[r2SCAN ΔSCF] InGaZnO4 in a low-density amorphous state at 4.75 g/cm³, Zn atom (with a share of the trapped electrons; neighbours O at 1.92, 2.09 and 2.09 Å; nearest metal Zn at 2.32 Å; 2.51 Å from the defect) at interstitial H (charge -1; as a hydroxyl; nearest metals Zn at 2.4 Å, Zn at 2.4 Å, Zn at 2.5 Å, Zn at 2.5 Å and Ga at 2.6 Å) (remark: not checked against measurements; a learned potential made the glass; it may ionize in a larger cell; metals trap two of the electrons, and in HSE06 such forms are almost never as stable as charge +1; without the cell's charged background, about 0.2 eV higher per unit of positive charge): core-level Zn 2p binding-energy shift (relative to its element's mean in the defect-free film) = -0.43 eV